Simulation summary

* CuBaBSe3 (C2/m, #12), at 2 GPa: HSE06 calculated smallest direct gap 1.670 eV
* LaRbK2I6 (R3, #146): optPBE-vdW calculated smallest direct gap 3.284 eV
* BTe (R-3m, #166): PBE0 calculated smallest direct gap 4.006 eV
* TaCu3S3Te (R3m, #160), +1.12% shear strain between [0001] and [1-100]: SCAN calculated smallest direct gap 2.269 eV
* ZnCd3S3Se (R3m, #160): HSE06 calculated smallest direct gap 2.143 eV
* Ga3Sc2N5 (Imm2, #44), on the lattice of Sc2Al3N5: HSE06 calculated smallest direct gap 3.712 eV
* ZnCdMg2O4 (R3m, #160), +3% uniaxial strain along [0001]: DD-r²SCANH calculated smallest direct gap 3.681 eV
* Zn2CdMgO4 (R3m, #160): HSE06 calculated smallest direct gap 2.009 eV
* AlBAs2 (R3m), -3% uniaxial strain along [1-100], other dimensions held: HSE06 calculated smallest direct gap 1.393 eV, energy relative to the unstrained cell 9.784 meV/atom, uniaxial stress, positive in tension -5.864 GPa
* LaVO4 (I41/a), at 1.5 GPa: DD-RSH-CAM calculated smallest direct gap 6.281 eV
* zinc-blende GaAs (F-43m), -1% biaxial strain in the (110) plane: HSE06 calculated smallest direct gap 1.461 eV; vs observed: unstrained GaAs (F-43m): band gap 1.42 eV (300 K, bulk)
* Pb6SiO8 (F-43m, #216): sX-LDA calculated smallest direct gap 3.048 eV